{"formula": "Pd₃Sn(100)/tetraindium triselenide (010) stack", "xc": "r²SCAN+rVV10 with HSE06 band edges", "remark": "this method failed a lab check: a barrier's change between two metals on one substrate", "n-type Schottky barrier [eV]": 0.05, "p-type Schottky barrier [eV]": 0.57}
{"formula": "LaOs2 on CdS(0001)", "xc": "r²SCAN with HSE06 band edges", "remark": "this method failed its lab check", "n-type Schottky barrier [eV]": -0.45, "p-type Schottky barrier [eV]": 2.62}